Task: estimate the vdW-DF2 result for Cd substituting for Ni in InNiO3 in R3c (1 in 8) (remark: doubtful: it includes the strain energy of another functional's geometry).
Answer: energy of substitution -0.15 eV

Q: What does r2SCAN+rVV10 give for a Si-on-Sn substitution (next to 2 Ge and 2 Sn) in ordered Sn0.4Ge0.6 in C2 (1/12 substitution) (remark: doubtful: it includes the strain energy of another functional's geometry)?
A: The energy of substitution is 0.21 eV.

Q: What does r²SCAN give for a Si-on-P substitution (site 2 of 6) in Ga2B2P3Sb in P1 (1/12 substitution) (remark: doubtful)?
A: The energy of substitution is 1.14 eV.

Q: What does GGA-PBEsol give for Mg substituting for Ag in AgAuGa2Se4 in I-4 (1 in 5)?
A: The energy of substitution is -1.20 eV.

Task: estimate the r²SCAN result for Cr substituting for Ag (site 2 of 2) in Ag3PSe4 in Pmn21 (1 in 12).
Answer: energy of substitution 0.05 eV

Task: estimate the N12 result for a Nb-on-Ti substitution (site 1 of 3) in Al8TaTi3 in Amm2 (1/9 substitution).
Answer: energy of substitution 0.24 eV

Task: estimate the HSE06 result for Au substituting for Rh (11-fold site) in NbRh5Si in P4/mmm (1 in 20) (remark: doubtful: it includes the strain energy of another functional's geometry).
Answer: energy of substitution 0.80 eV

Q: What does r²SCAN give for a Ba-on-K substitution in TaLa2KO6 in R3 (1/4 substitution)?
A: The energy of substitution is -0.58 eV.

Q: What does r2SCAN+rVV10 give for Br substituting for O (next to 3 Ga) in InGaZnO4 in R3m (1 in 28)?
A: The energy of substitution is 6.10 eV.

Task: estimate the mBEEF result for a Ge-on-Al substitution (site 2 of 3) in ordered In0.2Ga0.2Al0.6P in P1 (1/12 substitution) (remark: doubtful: it includes the strain energy of another functional's geometry).
Answer: energy of substitution 2.59 eV

Q: What does GGA-PBEsol give for a Hg-on-In substitution in Ga2InBAs4 in R3m (1/4 substitution)?
A: The energy of substitution is 0.49 eV.

Q: What does optPBE-vdW give for Ir substituting for Co (8-fold site) in FeCo4Ga3 in R-3m (1 in 16) (remark: doubtful: it includes the strain energy of another functional's geometry)?
A: The energy of substitution is -0.05 eV.

Q: What does SG4 give for an Al-on-Zn substitution (next to 6 Ag and 2 Au) in Zn6Ag5Au in Cmmm (1/18 substitution) (remark: doubtful: it includes the strain energy of another functional's geometry)?
A: The energy of substitution is -0.19 eV.

Q: What does SevenNet-0 (machine-learned potential) give for S substituting for C in Y3SnC in R-3m (1 in 7)?
A: The energy of substitution is -2.38 eV.

Task: estimate the mBEEF result for Nb substituting for Sc in YScRhNi in F-43m (1 in 8) (remark: doubtful: it includes the strain energy of another functional's geometry).
Answer: energy of substitution 1.49 eV

Q: What does PET-MAD-S 1.6 (machine-learned potential) give for a Cl-on-S substitution in Sc2S in P63mc (1/8 substitution)?
A: The energy of substitution is 1.32 eV.

Q: What does BEEF-vdW give for P substituting for Se (3-fold site) in Sb3Se4 in R-3m (1 in 16) (remark: doubtful)?
A: The energy of substitution is 0.25 eV.

Task: estimate the GGA-PBEsol result for a Pt-on-Ge substitution in MgGeP2 in I-42d (1/8 substitution).
Answer: energy of substitution 1.12 eV

Q: What does r²SCAN give for Si substituting for Sb (4-fold site) in La2Ni4GeSb3 in P-4m2 (1 in 12)?
A: The energy of substitution is -0.32 eV.

Q: What does r²SCAN give for a Cd-on-Ta substitution in 6H-Ta2Ba4O9 in P63/m (1/4 substitution)?
A: The energy of substitution is 12.79 eV.

Q: What does MACE-MPA-0+D3(BJ) (machine-learned potential) give for a Te-on-S substitution (site 6 of 6) in ordered Hf0.5Ti0.5S1.5Se0.5 in Cm (1/18 substitution)?
A: The energy of substitution is 1.10 eV.

Q: What does TM give for a Cd-on-As substitution in luzonite Cu3AsS4 (1/4 substitution) (remark: doubtful: it includes the strain energy of another functional's geometry)?
A: The energy of substitution is -0.06 eV.

Q: What does r2SCAN+D3(BJ)-ATM give for a C-on-O substitution (site 1 of 4) in ZnBa2O3 in C2/c (1/12 substitution)?
A: The energy of substitution is 7.25 eV.

Q: What does SOGGA give for a Ru-on-Zn substitution in ZnTi2N MAX phase (1/8 substitution) (remark: doubtful: it includes the strain energy of another functional's geometry)?
A: The energy of substitution is 0.50 eV.

Task: estimate the r²SCAN result for a substitutional Te impurity in alpha-Sn (1/32 substitution).
Answer: energy of substitution 1.03 eV

Q: What does PET-MAD-S 1.6 (machine-learned potential) give for Ge substituting for Ga in GaAl4As2Sb3 in I-4m2 (1 in 5)?
A: The energy of substitution is 1.04 eV.

Task: estimate the optB88-vdW result for a Hf-on-Ti substitution in Ti2PS2 in R-3m (1/14 substitution) (remark: doubtful: it includes the strain energy of another functional's geometry).
Answer: energy of substitution -0.55 eV

Q: What does r²SCAN give for a Mg-on-Al substitution (next to 4 As) in ordered In0.6Al0.4As0.8Sb0.2 in C2 (1/6 substitution)?
A: The energy of substitution is 0.31 eV.

Q: What does r²SCAN give for As substituting for S (site 1 of 2) in BaCu2SnS4 in P3121 (1 in 12)?
A: The energy of substitution is 1.84 eV.

Q: What does r²SCAN give for an Ag-on-Cu substitution in CuPd6Pt in P4/mmm (1/4 substitution)?
A: The energy of substitution is 0.23 eV.

Task: estimate the HSE06 result for a vanadium-on-Ta substitution in Au4Ta in C2/m (1/6 substitution) (remark: doubtful: it includes the strain energy of another functional's geometry).
Answer: energy of substitution -1.65 eV

Task: estimate the SOGGA result for a Ge-on-Cu substitution in chalcopyrite AlCuTe2 (1/8 substitution).
Answer: energy of substitution 2.32 eV